First-principles data

ScCsS2 (P-3m1) | LDA | bulk modulus K: 60 GPa
InZr4AgC2 (P-6m2) | PBEsol | bulk modulus K: 125 GPa
LaRu2BGe2 (P4/mmm) | PBEsol | bulk modulus K: 164 GPa
LaY4Ta2O12 (Cm) | SevenNet-l3i5 (machine-learned potential) | bulk modulus K: 146 GPa
BeMgSn2P4 (I-42m) | rVV10 | bulk modulus K: 64 GPa
Al3PtTa2 (R-3m) | PET-MAD-S 1.6 (machine-learned potential) | bulk modulus K: 180 GPa
AlSr2O3H (I4mm) | SevenNet-0 (machine-learned potential) | bulk modulus K: 87 GPa
Al3Zr2Hf2 (P6/mmm) | HSE06 | bulk modulus K: 115 GPa
Y6C3SeS2 (C2/m) | SevenNet-l3i5 (machine-learned potential) | bulk modulus K: 104 GPa
Ti4LiAg (P4/mmm) | MACE-MPA-0 (machine-learned potential) | bulk modulus K: 68 GPa
Mn3Ti2La (P4/mmm) | PBEsol | bulk modulus K: 89 GPa
CaSc3N (Pm-3m) | PET-OMat-S (machine-learned potential) | bulk modulus K: 67 GPa
Ga2I3Br (C2) | HSE06+D3(BJ) | bulk modulus K: 12 GPa
AgInS2O8 (C2/m) | SevenNet-0 (machine-learned potential) | bulk modulus K: 30 GPa
Mo8CuAg (P-1) | EAM (force field) | bulk modulus K: 191 GPa
Cd3Hg2S3Te2 (R3m) | PET-OMat-S (machine-learned potential) | bulk modulus K: 42 GPa
CrLi2OBr5 (Cm) | PET-OMat-S (machine-learned potential) | bulk modulus K: 10 GPa
InNaS2 (I-42d) | PBEsol | bulk modulus K: 29 GPa
Sn3CaBaO8 (Cm) | rigid-ion Morse (force field) | bulk modulus K: 95 GPa
Pb2SbI (R-3m) | PBEsol | bulk modulus K: 36 GPa
Al2Ga2AsSb3 (Cm) | PET-OMat-S (machine-learned potential) | bulk modulus K: 50 GPa
V3TiC4 (Pm-3m) | PBEsol | bulk modulus K: 312 GPa
Cu3AsSe4 (P-43m) | LDA | bulk modulus K: 78 GPa
BaCa2Mg (P4/mmm) | PBEsol | bulk modulus K: 16 GPa
K2HSI (P21/m) | PBEsol | bulk modulus K: 13 GPa
VTi3C2N2 (R-3m) | PBEsol | bulk modulus K: 294 GPa
HfZr3CN3 (P4mm) | MACE-MPA-0 (machine-learned potential) | bulk modulus K: 259 GPa
Sn2Ge3C (P3m1) | MACE-MPA-0 (machine-learned potential) | bulk modulus K: 62 GPa
ScPd4AlGa2 (P4/mmm) | HSE06 | bulk modulus K: 147 GPa
Nb5Sc (Cmmm) | PBEsol | bulk modulus K: 146 GPa
InNb2B2 (Cmmm) | PBEsol | bulk modulus K: 161 GPa
Nb2O2IBr3 (P1) | HSE06+D3(BJ) | bulk modulus K: 37 GPa